Calculated properties

Crystal; System; Theory; Remark; net Mo GPC at 100 °C [atoms/nm²]; net Mo GPC at 300 °C [atoms/nm²]; net Mo GPC at 400 °C [atoms/nm²]
thermal ALD of Mo on Mo(110) using bis(ethylbenzene)molybdenum followed by CH3OH; doses: 10 Pa for 2 s then 100 Pa for 10 s, with 5 s purges, PhEt: ethylbenzene; a mean-field microkinetic model on rev-vdW-DF2 (worse than guessing on published processes); "this model missed its lab check; the model has no sink for the precursor's carbon, so any that stays limits growth; saturation is unsure, as dense layers rebuild the surface; no growth of Mo, with solid C favoured; that may be false, as this functional puts deposition too far uphill"; 0.00; 0.00; 0.00